| Compound | Symmetry | Method | Theoretical band gap [eV] |
|---|---|---|---|
| Zn2Pb3S3Se2 | R-3m | HISS | 0.71 |